First-principles data

Within optPBE-vdW, PtNO₂F₆ (Cmmm, No. 65) (P = 1.5 GPa) is found to have a calculated band gap of 0.00 eV.
silver mercury indium selenide (AgHg₂InSe₄) (I4̄2m, No. 121) was studied in DFT-HSE06, where its calculated smallest direct gap equals 0.377 eV and its hole mass (harmonic mean over directions) equals 0.118 m_e.
platinum aluminum gallium germanide (Pt₄AlGa₃Ge₄) (P4̄3m, No. 215) was studied in DFT-r2SCAN, where its lowest optical phonon at the zone centre (negative if imaginary) equals 82.19 cm⁻¹.
Sn₂BiSbS₅ (R3m, No. 160) was studied in DFT-HSE06 (remark: doubtful: it includes the strain energy of another functional's geometry), where its energy of formation equals -0.25 eV/atom.
Within r2SCAN+rVV10, SnPb₃F₄Br₄ (Cm, No. 8) (uniaxially strained by -1.6% along [010]) (remark: doubtful: the cells may differ in a second way, such as a distortion that only some of them made, so their differences needn't come from the stated change) is found to have a volume of 25.9 Å³/atom.
Within DFT-r2SCAN, CdSiN₂ (I4̄2d, No. 122) (-1.2% (001) biaxial strain) is found to have an energy relative to the unstrained cell of 2.377 meV/atom and a mean in-plane stress, positive in tension of -2.736 GPa.
Ca₂MgNBi (P4/mmm, No. 123) was studied in WC, where its volume equals 20.9 Å³/atom.
Within MACE-MPA-0 (machine-learned potential), lithium lanthanum yttrium selenide (Li₂LaYSe₄) (P2/m, No. 10) (remark: without LO-TO splitting) is found to have a top optical phonon of 262 cm-1.